With r2SCAN, we obtain for 1/3[-12-10](10-10) slip in hexagonal CdS in P63mc (interplanar spacing at the slip plane 2.32 Å, 3% compressive strain normal to the slip plane, work against the constant normal stress included) (remark: not checked against measurements) an unstable stacking fault energy γ_usf with relaxation only normal to the slip plane of 578 mJ/m², a normalised shear displacement at the peak of the γ-line, out-of-plane relaxation only of 0.5 and a maximum restoring stress, relaxation along the plane normal only of 4.77 GPa.
With RPBE//rev-vdW-DF2, we obtain for the reaction BHF* → BH* + F* on Ir(111) (remark: only an estimate, as no saddle converged) a transition-state energy relative to the adsorbed reactant of 1.02 eV.
With ωB97X-D3(BJ), we obtain for gaseous Cu(OEt) (name: ethoxocopper) a zero-point energy correction of 1.888 eV.
With RPBE//rev-vdW-DF2, we obtain for CCH2OH(a) → CH2C(a) + OH(a) on the cobalt (0001) surface (remark: not checked against measurements) a surface reaction energy ΔE, each adsorbate in its own cell of -0.46 eV.
Calculations on gaseous ZnMe(OSiMe3)⁺ (doublet, cation of: methyl(trimethylsiloxo)zinc) with ωB97X-D3(BJ) yield a Zn–C interatomic distance (central atom to ligand) of 1.913 Å, a distance between Zn and O of 1.819 Å and a C-Zn-O bond angle of 180 °.
Calculations on the gas-phase dissociative ionization e⁻ + BMe2(NEt2) → BMe2 + NEt2⁺ (rearranged) + 2 e⁻ with PBE0-D3(BJ)//ωB97X-D3(BJ) (remark: not checked against measurements) yield a thermodynamic threshold (T = 0 K) of 10.23 eV.
Calculations on Bi on C's site in 3C-SiC in F-43m (charge +1) with r2SCAN + T-matrix (remark: not checked against measurements; the defect's scattering is probably a little low; a weak resonance can come from the cell's size) yield a resonance frequency for phonon scattering of 3.1 THz.
With rev-vdW-DF2, we obtain for SiHF2 adsorbed on the Ru (0001) facet a minimum adsorbate–surface Si–Ru distance of 2.37 Å, a minimum adsorbate–surface H–Ru distance of 1.68 Å, a length of the longest F-Si bond within the adsorbed species of 1.62 Å and a r(Si–H) within the adsorbate of 1.88 Å.
Calculations on interstitial C in 3R-MoS2 in R3m with r2SCAN+rVV10 with HSE06 band edges (remark: a lower state may be missing; a further charge may be stable) yield an only thermodynamically stable charge state of 0.00 e.
Calculations on a suspended (001)-oriented film, 0.64 nm in thickness, of orthorhombic Si2Ti in Fddd (a shortest and c longest, 3 atomic planes, 5.1 ordered N adatoms per nm² on the top side, I ∥ [1-10] at 300 K) with r2SCAN (remark: not checked against measurements) yield a ballistic-limit G/W (chemical potential shift Δμ = -0.2 eV) of 3.16 G₀/nm, a ballistic-limit G/W (chemical potential shift Δμ = -0.1 eV) of 2.71 G₀/nm, a ballistic-limit G/W (chemical potential shift Δμ = +0.1 eV) of 2.92 G₀/nm and a ballistic-limit G/W (chemical potential shift Δμ = +0.2 eV) of 4.07 G₀/nm.
With ωB97M-V//r2SCAN+rVV10 with a CCSD(T) cluster correction, we obtain for the reaction GeH2(g) + Cl* → GeH2Cl* (insertion in a surface bond) at a surface Ge atom next to Si on Cl-terminated Si(001)-(2×1) (in-plane supercell area 2.36 nm²) (remark: not checked against measurements) a ΔE_ads before reaction (negative if bound) of -0.45 eV and an energy of reaction, from isolated reactants to product of -2.17 eV.
Calculations on a Cl atom (bonded to Al of the surface; one of 2 alike) of reacted SiCl4 (split into Cl2Si (on O) and 2 × Cl (on Al)) on bare amorphous Al2O3 (coverage 0.90 per nm²) with r2SCAN on r2SCAN+rVV10 geometries (remark: one small patch, and a learned potential made the glass; other products may be lower) yield a Bader atomic charge q(Cl) in the electronic ground state of -0.81 e, a Bader charge of Cl with the core hole (hole charge included) of 0.01 e, a ΔN_Bader of the adsorbate (core-hole state minus ground state, overestimates charge transfer) of 0.14 and a full span of initial-state Cl 2p3/2 XPS shifts within the set of like atoms (highest − lowest) of 0.18 eV.
With ωB97M-V//ωB97X-D3(BJ), we obtain for the electron-impact fragmentation of PtBr2(CO) gas into the anion PtBr2⁻ and the cation CO⁺ (remark: not checked against measurements) a thermodynamic threshold (T = 0 K) of 12.08 eV.
Calculations on the reaction CH3CCHC* → CH2CCHC* + H* on Co/Si-terminated CoSi2(110) with harmonic transition-state theory on optB88-vdW//rev-vdW-DF2 (remark: the same calculation in rev-vdW-DF2 missed its lab check on barriers) yield a base-10 logarithm of the forward reaction rate constant in s⁻¹ at 200 °C of 7.1, a base-10 logarithm of the forward reaction rate constant in s⁻¹ at 300 °C of 8.0, a base-10 logarithm of the forward reaction rate constant in s⁻¹ at 400 °C of 8.7 and a log10 k_b (s⁻¹ per site, unit coverages) at 300 °C of 10.4.
With r2SCAN-D4//PBE0-D3(BJ), we obtain for the gas-phase reaction W(OtBu)6 + NH3 → W(NH2)(OtBu)5 + tBuOH (remark: not checked against measurements) a reaction enthalpy at 298 K of 44.6 kJ mol⁻¹.
Calculations on an O atom (neighbours Zn at 1.87 Å (which has 4 O), Zn at 1.96 Å (4 O), In at 2.03 Å (5 O)) in amorphous In-Zn oxide (In:Zn = 1:3) (defect-free, quenched sample 3, 1 eV broadening, energy scale calibrated to ZnO's measured peak) with LAK with a full core hole on r2SCAN geometries (remark: such values missed their lab check; a learned potential made the glass) yield an O K-edge XANES onset energy at σ = 0.25 Mb of 530.94 eV, a normalized first moment of the O K-edge XAS spectrum over 528–548 eV of 538.60 eV, a X-ray absorption peak energy E_p (O K edge, 1st of 3 peaks) of 533.1 eV, an O K-edge absorption peak energy (2nd of 3 peaks) of 536.9 eV and an E_peak (O K-edge absorption, peak 3 of 3) of 545.7 eV.